DFT results

formula	space group	theory	result
monoclinic AuBiAgTe₃	P2₁/m, no. 11	r2SCAN+rVV10	number of electrons in occupied 4d states per Ag atom 9.8; centroid of the occupied Ag 4d PDOS (E_F = 0) -4.32 eV; number of electrons in occupied 6s states per Bi atom 1.9; centroid of the occupied Bi 6s PDOS (E_F = 0) -10.88 eV; number of electrons in occupied 6p states per Bi atom 2.7; number of electrons in occupied 5d states per Au atom 9.7
tetragonal AgTe₂Se	I4mm, no. 107	r2SCAN+rVV10	number of electrons in occupied 4d states per Ag atom 9.8; centroid of the occupied Ag 4d PDOS (E_F = 0) -4.49 eV; number of electrons in occupied 5s states per Te atom 1.9; centroid of the occupied Te 5s PDOS (E_F = 0) -11.62 eV; number of electrons in occupied 5p states per Te atom 4.1; centroid of the occupied Te 5p PDOS (E_F = 0) -3.49 eV
cubic Sn	Pm-3m, no. 221	r2SCAN	number of electrons in occupied 5s states per Sn atom 1.5; centroid of the occupied Sn 5s PDOS (E_F = 0) -7.01 eV; number of electrons in occupied 5p states per Sn atom 2.5; centroid of the occupied Sn 5p PDOS (E_F = 0) -2.98 eV
LaIrCN	P4/nmm	r2SCAN	number of electrons in occupied 5d states per La atom 1.8; centroid of the occupied La 5d PDOS (E_F = 0) -3.73 eV; number of electrons in occupied 4f states per La atom 0.2; centroid of the occupied La 4f PDOS (E_F = 0) -2.84 eV; number of electrons in occupied 5d states per Ir atom 7.8; centroid of the occupied Ir 5d PDOS (E_F = 0) -3.84 eV
CH7CuN9	C2/c	r2SCAN+rVV10	number of electrons in occupied 3d states per Cu atom 9.3; centre of gravity of the occupied Cu 3d states with respect to the top of the valence band -2.80 eV; number of electrons in occupied 2p states per C atom 2.0; centre of gravity of the occupied C 2p states with respect to the top of the valence band -5.98 eV; number of electrons in occupied 2p states per N atom 3.3; centre of gravity of the occupied N 2p states with respect to the top of the valence band -5.43 eV
Mg6SiO8	Fm-3m	r2SCAN	number of electrons in occupied 3p states per Si atom 0.8; centre of gravity of the occupied Si 3p states with respect to the top of the valence band -3.98 eV; number of electrons in occupied 2p states per O atom 5.4; centre of gravity of the occupied O 2p states with respect to the top of the valence band -1.91 eV
tetragonal Cu₆CaAs₂	P4/mmm, no. 123	r2SCAN	number of electrons in occupied 3d states per Cu atom 9.8; centroid of the occupied Cu 3d PDOS (E_F = 0) -3.08 eV; number of electrons in occupied 4s states per As atom 1.8; centroid of the occupied As 4s PDOS (E_F = 0) -11.40 eV; number of electrons in occupied 4p states per As atom 4.3; centroid of the occupied As 4p PDOS (E_F = 0) -3.67 eV
tetragonal Ga₈Pd₄La	I4/mmm, no. 139	r2SCAN	number of electrons in occupied 4s states per Ga atom 1.1; centroid of the occupied Ga 4s PDOS (E_F = 0) -6.71 eV; number of electrons in occupied 4p states per Ga atom 2.0; centroid of the occupied Ga 4p PDOS (E_F = 0) -3.98 eV
orthorhombic MnCeON	Pmc2₁, no. 26	r2SCAN	number of electrons in occupied 2p states per O atom 4.9; centre of gravity of the occupied O 2p states with respect to the top of the valence band -5.52 eV; number of electrons in occupied 2p states per N atom 4.2; centre of gravity of the occupied N 2p states with respect to the top of the valence band -3.80 eV
tetragonal Bi₂Sc₂Sr₂P	I4/mmm, no. 139	r2SCAN+rVV10	number of electrons in occupied 3p states per P atom 4.3; centroid of the occupied P 3p PDOS (E_F = 0) -3.84 eV
Rb2Cu2CrTe4	C2/m	r2SCAN+rVV10	number of electrons in occupied 4p states per Rb atom 6.0; centroid of the occupied Rb 4p PDOS (E_F = 0) -11.73 eV; number of electrons in occupied 3d states per Cu atom 9.8; centroid of the occupied Cu 3d PDOS (E_F = 0) -2.44 eV; number of electrons in occupied 3d states per Cr atom 4.8; centroid of the occupied Cr 3d PDOS (E_F = 0) -2.08 eV
triclinic C₈H₆N₂O₅W	P-1, no. 2	r2SCAN+rVV10	number of electrons in occupied 2p states per N atom 3.8; centre of gravity of the occupied N 2p states with respect to the top of the valence band -5.89 eV; number of electrons in occupied 1s states per H atom 0.6; centre of gravity of the occupied H 1s states with respect to the top of the valence band -6.74 eV
orthorhombic Mn₃Sb₂O₄I₄	Cmce, no. 64	r2SCAN+U+rVV10	number of electrons in occupied 2p states per O atom 5.1; centre of gravity of the occupied O 2p states with respect to the top of the valence band -4.12 eV; number of electrons in occupied 5p states per I atom 5.5; centre of gravity of the occupied I 5p states with respect to the top of the valence band -1.95 eV
tetragonal Ga₂Cu₅Sc	P4/mmm, no. 123	r2SCAN	number of electrons in occupied 4p states per Ga atom 3.0; centroid of the occupied Ga 4p PDOS (E_F = 0) -3.41 eV
rhombohedral SnS₂	R-3m, no. 166	r2SCAN+rVV10	number of electrons in occupied 5s states per Sn atom 1.2; centre of gravity of the occupied Sn 5s states with respect to the top of the valence band -7.41 eV; number of electrons in occupied 5p states per Sn atom 2.0; number of electrons in occupied 3p states per S atom 4.5; centre of gravity of the occupied S 3p states with respect to the top of the valence band -1.77 eV
tetragonal NiCs₂O₂	I4/mmm, no. 139	r2SCAN+U+rVV10	number of electrons in occupied 5p states per Cs atom 5.9; centre of gravity of the occupied Cs 5p states with respect to the top of the valence band -7.18 eV; number of electrons in occupied 3d states per Ni atom 8.2; centre of gravity of the occupied Ni 3d states with respect to the top of the valence band -2.35 eV; number of electrons in occupied 2p states per O atom 5.2; centre of gravity of the occupied O 2p states with respect to the top of the valence band -1.30 eV
monoclinic Ce₂Br₂Cl₃	C2/m, no. 12	r2SCAN+U	number of electrons in occupied 5d states per Ce atom 1.2; centre of gravity of the occupied Ce 5d states with respect to the top of the valence band -5.60 eV; number of electrons in occupied 4f states per Ce atom 1.4; centre of gravity of the occupied Ce 4f states with respect to the top of the valence band -0.77 eV; number of electrons in occupied 4p states per Br atom 5.4; centre of gravity of the occupied Br 4p states with respect to the top of the valence band -4.79 eV
trigonal SnCs₃Ge₂Cl₉	P-3m1, no. 164	r2SCAN+rVV10	number of electrons in occupied 5p states per Cs atom 6.0; centre of gravity of the occupied Cs 5p states with respect to the top of the valence band -9.06 eV; number of electrons in occupied 5s states per Sn atom 1.9; centre of gravity of the occupied Sn 5s states with respect to the top of the valence band -6.12 eV; number of electrons in occupied 5p states per Sn atom 1.4; number of electrons in occupied 4s states per Ge atom 1.9
C10H14MnN8O2	P-1	r2SCAN+rVV10	number of electrons in occupied 2p states per N atom 3.3; centre of gravity of the occupied N 2p states with respect to the top of the valence band -4.63 eV; number of electrons in occupied 1s states per H atom 0.7; centre of gravity of the occupied H 1s states with respect to the top of the valence band -6.31 eV
Ca3U2PuN6	C2/m	r2SCAN	number of electrons in occupied 6d states per U atom 1.9; centroid of the occupied U 6d PDOS (E_F = 0) -3.98 eV; number of electrons in occupied 5f states per U atom 2.7; centroid of the occupied U 5f PDOS (E_F = 0) -1.75 eV; number of electrons in occupied 6d states per Pu atom 1.6; centroid of the occupied Pu 6d PDOS (E_F = 0) -3.57 eV
ZnTiNb2O8	P2	r2SCAN	number of electrons in occupied 2p states per O atom 4.9; centre of gravity of the occupied O 2p states with respect to the top of the valence band -2.51 eV
orthorhombic Cu₃ErBa₂O₇	-	r2SCAN	number of electrons in occupied 5p states per Ba atom 5.9; centroid of the occupied Ba 5p PDOS (E_F = 0) -10.91 eV; number of electrons in occupied 5d states per Er atom 1.2; centroid of the occupied Er 5d PDOS (E_F = 0) -3.80 eV; number of electrons in occupied 3d states per Cu atom 9.2; centroid of the occupied Cu 3d PDOS (E_F = 0) -2.82 eV
monoclinic V₂MgBr₆	C2/m, no. 12	r2SCAN+U+rVV10	number of electrons in occupied 3d states per V atom 3.7; centre of gravity of the occupied V 3d states with respect to the top of the valence band -0.86 eV; number of electrons in occupied 4p states per Br atom 5.5; centre of gravity of the occupied Br 4p states with respect to the top of the valence band -3.19 eV
monoclinic CoAc₂CeO₆	P2₁/c, no. 14	r2SCAN+U	number of electrons in occupied 6d states per Ac atom 1.1; centre of gravity of the occupied Ac 6d states with respect to the top of the valence band -2.88 eV; number of electrons in occupied 5f states per Ac atom 0.4; centre of gravity of the occupied Ac 5f states with respect to the top of the valence band -2.37 eV; number of electrons in occupied 2p states per O atom 4.8; centre of gravity of the occupied O 2p states with respect to the top of the valence band -2.39 eV
orthorhombic GdCmS₃	Pnma, no. 62	r2SCAN	number of electrons in occupied 5d states per Gd atom 1.8; number of electrons in occupied 4f states per Gd atom 7.1; centre of gravity of the occupied Gd 4f states with respect to the top of the valence band -4.27 eV; Cm 6d PDOS per atom integrated over occupied states 1.9; Cm 5f PDOS per atom integrated over occupied states 7.1; mean energy of filled Cm 5f states referenced to the top of the valence band -2.66 eV
cubic Al₂MnV	F-43m, no. 216	r2SCAN	number of electrons in occupied 3d states per V atom 4.0; centroid of the occupied V 3d PDOS (E_F = 0) -1.57 eV; number of electrons in occupied 3d states per Mn atom 5.8; centroid of the occupied Mn 3d PDOS (E_F = 0) -2.23 eV; number of electrons in occupied 3p states per Al atom 2.5; centroid of the occupied Al 3p PDOS (E_F = 0) -3.76 eV
monoclinic CdHg₂S₃	Cc, no. 9	r2SCAN+rVV10	number of electrons in occupied 5d states per Hg atom 10; centre of gravity of the occupied Hg 5d states with respect to the top of the valence band -6.34 eV; number of electrons in occupied 4d states per Cd atom 10; centre of gravity of the occupied Cd 4d states with respect to the top of the valence band -7.95 eV; number of electrons in occupied 3p states per S atom 5.1; centre of gravity of the occupied S 3p states with respect to the top of the valence band -2.52 eV
rhombohedral Al₃Ho	R-3m, no. 166	r2SCAN	number of electrons in occupied 5d states per Ho atom 2.6; centroid of the occupied Ho 5d PDOS (E_F = 0) -2.36 eV; number of electrons in occupied 3p states per Al atom 2.1; centroid of the occupied Al 3p PDOS (E_F = 0) -3.28 eV
tetragonal ZnRuSc₂C	P4/mmm, no. 123	r2SCAN	number of electrons in occupied 3d states per Sc atom 1.9; centroid of the occupied Sc 3d PDOS (E_F = 0) -2.32 eV; number of electrons in occupied 4d states per Ru atom 7.1; centroid of the occupied Ru 4d PDOS (E_F = 0) -2.80 eV; number of electrons in occupied 3d states per Zn atom 10; centroid of the occupied Zn 3d PDOS (E_F = 0) -7.27 eV
tetragonal AgYLa₂	P4mm, no. 99	r2SCAN	number of electrons in occupied 4d states per Ag atom 9.7; centroid of the occupied Ag 4d PDOS (E_F = 0) -5.05 eV
tetragonal ZnLa₂Sr	P4/mmm, no. 123	r2SCAN	number of electrons in occupied 5d states per La atom 2.6; centroid of the occupied La 5d PDOS (E_F = 0) -1.25 eV; number of electrons in occupied 4f states per La atom 0.1; centroid of the occupied La 4f PDOS (E_F = 0) -0.87 eV; number of electrons in occupied 3d states per Zn atom 9.9; centroid of the occupied Zn 3d PDOS (E_F = 0) -7.24 eV
tetragonal MoW₆Zr	P4/mmm, no. 123	r2SCAN	number of electrons in occupied 4d states per Zr atom 3.3; centroid of the occupied Zr 4d PDOS (E_F = 0) -2.38 eV; number of electrons in occupied 5d states per W atom 4.9; centroid of the occupied W 5d PDOS (E_F = 0) -2.60 eV; number of electrons in occupied 4d states per Mo atom 5.2; centroid of the occupied Mo 4d PDOS (E_F = 0) -2.81 eV